Calculated properties

Q: What does DFT-LDA give for rutile TiO₂ with 1 Ti replaced by Dy and 1 O by F in a supercell of 8 formula units (lowest arrangement found, stress-free, space group Cm, the ideal rutile cell's axes a ≤ b, single domain at 0 K and fixed strain) (remark: the same calculation in r2SCAN+rVV10 missed its lab check; a very soft mode makes the permittivity uncertain along one axis; the cell is polar, so this may be a frozen ferroelectric's response; its symmetry isn't settled; undoped rutile TiO2 comes out much too soft)?
A: The lower bound on the mean static permittivity is 68, the lower bound on the static permittivity along a is 71, the lower bound on the static permittivity along b is 71 and the c-axis static κ is 63.0.